First-principles data

rearranged form of bare monoclinic HfO2(001), then modified (added HCl: 0.9 per nm²), recoil ejection of OH from the surface, outward momentum normal to the surface imparted to the entire OH moiety, attached via 2 O–Hf bonds with its O lying 0.94 Å beneath the topmost atom, 1.06 nm² simulation cell, 0 K / DFT-r2SCAN (remark: not checked against measurements) / energy to remove a neutral OH fragment to infinity without any relaxation 6.33 eV
Si(111) with a monolayer of H in on-top sites (one per top-layer Si), recoil ejection of H from the surface, kicked atom H, the highest in the slab, with 1 H-Si bond to the surface, launched at 25° to the outward surface normal, azimuth random among open directions, cell area 1.15 nm², 0 K / RPBE on r2SCAN geometries (remark: the same calculation in r2SCAN missed its lab check on differences between elements' cohesive energies) / energy required to fully detach neutral H without re-optimisation of any atomic positions 3.36 eV